Simulation summary

compound & space group & system & functional & thermoelectric power at 300 K and a carrier density of 1e+18 cm⁻³ [uV/K] & thermoelectric power at 300 K and a carrier density of 1e+19 cm⁻³ [uV/K] & thermoelectric power at 300 K and a carrier density of 1e+20 cm⁻³ [uV/K] \\
\hline
ZnKAs & P6_3/mmc, #194 & electron transport & r2SCAN + spin-orbit coupling & -223 & -78 & -31 \\